formula & case & theory & interatomic distance r(Ga-O) for the bond to the departing group [angstrom] & abs(ν$_{imag}$) [1/cm] \\
\hline
second transition state in the aqueous cleavage of the Ga-O bond of Ga(OH)2(H2O)-OIn(OH)2(H2O) (a cluster model of an oxide of In, Ga, Zn or Sn, such as IGZO or ITO) by F⁻ & 3 further explicit waters, etchant at 1 mol/L, a path on which the metal first binds the new group; at this point: Ga-O breaks & B3LYP-D4/C-PCM & 3.035 & 56 \\